First-principles data

r2SCAN gives a Ge-on-Si substitution adjacent to the O self-interstitial in alpha-quartz silica (charge -2, atom: O with 1 Si at 1.67 Å and 1 Ge at 1.86 Å, part of the defect) a ground-state partial charge on oxygen from Bader analysis of -1.48 e and a shift in the QTAIM atomic charge of O from its value in the defect-free crystal of 0.15 e.